DFT results

LaW4Mo2N9 (space group Amm2, #38), temperature: 1600 / PET-MAD, by classical dynamics at 300 K / linear thermal expansion coefficient at 300 K from molecular dynamics with a universal interatomic potential 5.9 10⁻⁶/K
Cu2BeGeS4 (space group Pmn21, #31) / HSE06 / enthalpy of formation -0.6 eV/atom
K2Sr8Te9 (space group R-3m) / vdW-DF-cx / net magnetic moment μ 0.0 μB/atom
TiTaMo (space group P3m1), (10-10) surface / r2SCAN / surface energy 2.7 J m⁻²
Th2SnO5 (space group P4/nmm, #129) / HSE06 / computed smallest direct band-gap energy E_g,dir 3.26 eV
YNiH3 (space group Cmcm, #63) / r2SCAN / highest magnetic moment on any atom 0.64 μ_B / magnetic polarization J 0.20 T / abs((N_↑ − N_↓)/(N_↑ + N_↓)) at E_F 33 % / magnetic energy difference ΔE = E_other − E_FM (lowest-energy other order) 5 meV per magnetic atom
Pd3AlH (space group P4/mbm), interstitial He / r2SCAN / binding energy for single-He insertion -3.03 eV / relaxation volume of one He interstitial 8.6 Å³ / change in total cell magnetisation on addition of one helium atom 0.00 μ_B
tistarite (titanium(III) oxide) / r2SCAN / surface energy weighted by Wulff facet area fractions 1.37 J m⁻² / proportion of the equilibrium particle surface occupied by the dominant facet type 62 % / equilibrium crystal shape (ECS) flatness 1 / elongation of the equilibrium crystal shape 1.17 / sphericity Ψ of the equilibrium particle shape 0.91 / energy of formation for a particle 5 nanometres in size -3.048 eV/atom